Computed values

orthorhombic Ca₂IrPd₇Al₂ (Pmmm), interstitial B by revTPSS → change in total magnetization of the cell upon insertion of one B atom 0.00 Bohr magnetons